Q: What does r2SCAN+rVV10 give for C13H7ClN2O2 in P-1?
A: The hole eff. mass (a direction) is 1.8 m₀ and the hole mass 18° off the c-axis is 15 m₀.

Task: estimate the DFT (r2SCAN) result for Nb2O2(Se2O5)(SeO3)2 in Pc, monoclinic.
Answer: hole effective mass along c 1.2 m₀ and mh* along b 9.4 m₀

Task: estimate the r2SCAN+rVV10 result for SrUSn2S6 in R3, rhombohedral.
Answer: hole effective mass mh* in the (001) plane 3.1 m₀ and hole effective mass along c 7.7 m₀

Q: What does DFT (r2SCAN) give for Gd2OSeF2 in P6_3/m, hexagonal?
A: The hole effective mass mh* in the (001) plane is 20 m₀ and the hole effective mass along c is 0.76 m₀.

Q: What does DFT (r2SCAN) give for LaZrSbO6 in P312, trigonal?
A: The hole effective mass mh* in the (001) plane is 9.4 m₀ and the hole effective mass along c is 4.3 m₀.

Task: estimate the DFT (r2SCAN) result for Ba4Re2O9(BO3) in Cm, monoclinic.
Answer: mh* along b 9.2 m₀ and hole eff. mass (a direction) 43 m₀

Q: What does DFT (r2SCAN) give for Zn2NI in Pnma, orthorhombic?
A: The hole eff. mass (a direction) is 0.64 m₀, the hole effective mass along c is 2.0 m₀ and the mh* along b is 3.2 m₀.

Task: estimate the DFT (r2SCAN) result for BaMg2V2O8 in R-3.
Answer: hole effective mass mh* in the (001) plane 4.8 m₀ and hole effective mass along c 3.0 m₀

Q: What does r2SCAN+U give for KMnHP3O10 in P-1, triclinic?
A: The mh* at 3° from [1−1−1] is 2.3 m₀ and the mh* at 4° from [1−11] is 6.1 m₀.

Task: estimate the DFT (r2SCAN) result for CaPaNb2O8 in I-4.
Answer: hole effective mass mh* in the (001) plane 19 m₀

Task: estimate the r2SCAN+rVV10 result for TlAgPb2Cl6 in R3.
Answer: hole effective mass mh* in the (001) plane 9.6 m₀ and hole effective mass along c 7.7 m₀

Task: estimate the DFT (r2SCAN) result for gamma-Y2Si2O7 in P21/c.
Answer: hole effective mass mh* at 33° from [100] 2.4 m₀, hole effective mass mh* at 33° from the (001) normal 3.3 m₀ and mh* along b 4.4 m₀